First-principles data

## Tb₂FeSi₂ [C2/m, No. 12]
r2SCAN meta-GGA results
bare intraband plasma frequency ħω_p: 1.28 eV
smallest eigenvalue of the unscreened plasma frequency tensor: 1.04 eV
lowest volume plasmon energy E_p: 15.78 eV
opaque-surface solar absorptance α_sol: 50 %
visible light transmittance of a 10 nm film: 29 %
spectral extent of optical hyperbolicity: 0.00 eV